| compound | symmetry | case | theory | remark | result | expt. |
|---|---|---|---|---|---|---|
| Al2AsSb | R3m, rhombohedral | - | SevenNet-l3i5 (machine-learned potential) | without LO-TO splitting | highest phonon wavenumber at q = 0 (without LO–TO splitting) 348 1/cm | - |
| PbSb2Te4 | R-3m, rhombohedral | +4.5% (0001) biaxial strain | PBEsol0 | - | calculated direct gap Eg,dir 0.738 eV | - |
| Cu5NiSn2 | Pm, monoclinic | uniaxially strained by +0.8% along [001] | PBEsol | - | distance from Cu to its farthest first-shell neighbor 2.878 angstrom; avg. transverse strain εT -0.267 % | - |
| Li3Pt | Fm-3m, cubic | - | PBEsol | without LO-TO splitting | highest phonon wavenumber at q = 0 (without LO–TO splitting) 412 1/cm | - |
| Co2AgAl | P-6m2, hexagonal | - | SevenNet-0 (machine-learned potential) | - | softest optical mode frequency at q = 0 (negative if unstable) 72.87 1/cm | - |
| 6H-SiC | - | - | PBEsol | - | relative total energy (P3m1 phase taken as zero) -0.24 meV per atom | - |
| SiGe | P3m1, trigonal | - | BLYP | - | calculated VBM–CBM gap 0.32 eV | Si0.5Ge0.5 (alloy, amorphous): optical gap = 1.45 eV (film, hydrogenated a-Si,Ge:H, about 50 at.% Ge, glow discharge, Tauc plot) |
| HfZrN2 | P-3m1, trigonal | - | MACE-MPA-0 (machine-learned potential) | - | average volume per atom 12.0 Å³/atom | - |
| ScHF2 | P4/mmm, tetragonal | - | LDA | without LO-TO splitting | highest phonon wavenumber at q = 0 (without LO–TO splitting) 1483 1/cm | - |
| ScGaN2 | R-3m, rhombohedral | - | rev-vdW-DF2 | - | formation energy per atom -1.15 eV atom⁻¹ | - |
| AlTaC2 | P6_3mc, hexagonal | - | PBEsol | - | formation energy per atom 0.03 eV atom⁻¹ | - |
| BAlPSb | R3m, rhombohedral | at 4 gigapascals | PBEsol | - | average volume per atom 16.8 Å³/atom | - |
| YAl4N5 | Immm, orthorhombic | - | PET-OMAD-S (machine-learned potential) | - | compression modulus 218 GPa | - |
| Al5Co3 | Im-3m | - | WC | - | calculated VBM–CBM gap 0.00 eV | - |
| NaAgO | P-43m, cubic | - | PBE+D3(BJ) | doubtful: it includes the strain energy of another functional's geometry | formation energy per atom -0.59 eV atom⁻¹ | - |
| BaFCl | P4/nmm, tetragonal | -1% (100) biaxial strain | GLLB-SC | - | directional harmonic mean hole mass ⟨1/mh*⟩⁻¹ 1.838 m_0 | - |
| Cd5S4Se | Cm, monoclinic | - | vdW-DF-cx | doubtful: it includes the strain energy of another functional's geometry | formation energy per atom -0.64 eV atom⁻¹ | - |
| hexagonal GaN | - | uniaxially strained by +0.5% along [11-20] | r2SCAN | - | orientationally averaged electronic relative permittivity εr,∞ 5.434; long-wavelength index of refraction (isotropic average) 2.331 | unstrained GaN (hexagonal, P63mc): electronic permittivity = 5.35 (298 K); unstrained GaN (wurtzite, P63mc): refractive index = 2.33 (visible range) |
| Zn5HgSe5Te | P3m1 | - | LDA | doubtful: the gap is so narrow that the bands may be crossed or inverted | calculated VBM–CBM gap 0.03 eV | - |
| Na2ClBr | R-3m, rhombohedral | - | PBE | doubtful; without LO-TO splitting | highest phonon wavenumber at q = 0 (without LO–TO splitting) 215 1/cm | - |
| Ge2HfTiO6 | Amm2 | - | PBEsol | - | softest optical mode frequency at q = 0 (negative if unstable) -197.3 1/cm; orientationally averaged electronic relative permittivity εr,∞ 6.033; long-wavelength index of refraction (isotropic average) 2.456 | - |
| ZrS3 | P2_1/m, monoclinic | -2% (001) biaxial strain | HSE06@PBE | - | calculated VBM–CBM gap 1.83 eV | unstrained ZrS3 (ZrSe3 type, P21/m): optical gap = 2.2 eV (optical absorption) |
| Nd2AlGaO6 | R-3, rhombohedral | -1.5% (0001) biaxial strain | revTPSS | - | net magnetic moment μ 0.60 μ_B/atom | - |
| BeLa2Sb2Te | P-6m2, hexagonal | - | PBE | doubtful | orientationally averaged electronic relative permittivity εr,∞ 9.629; long-wavelength index of refraction (isotropic average) 3.103 | - |
| V6PbO15 | Cm, monoclinic | - | PBE+U | - | formation energy per atom -2.29 eV atom⁻¹ | - |
| khatyrkite (Al2Cu) | - | - | LDA | - | formation energy per atom -0.20 eV atom⁻¹ | formation enthalpy = -9.75 kcal/mol (298 K) |
| ScCu2InO4 | P-3m1, trigonal | -1.5% (0001) biaxial strain | r2SCAN | - | strain energy Es 4.577 meV per atom; ⟨σ∥⟩ (tension positive) -3.482 GPa | - |
| In2GeSiO7 | Cm | +2% biaxial strain in the (010) plane, other dimensions held | r2SCAN | - | me* 0.30 m_0 | - |
| Si3N4 | P31c, trigonal | in the Ge3N4 lattice | r2SCAN | - | me* 0.33 m_0 | Si3N4 (amorphous): electron mass = 0.5 m_e (film, approximate value) |
| WMoSTe3 | - | 2D sheet | PBEsol | - | calculated VBM–CBM gap 1.28 eV | - |
| Li2O | Fm-3m, cubic | - | HSE06@PBE | - | calculated direct gap Eg,dir 7.097 eV | - |
| Mg2MnSe3 | C2/m, monoclinic | - | LDA | doubtful | me* 0.28 m_0 | - |